Ga7P3As3Sb in Imm2 was studied in r²SCAN, where its mean atomic volume equals 22.4 Å3/atom.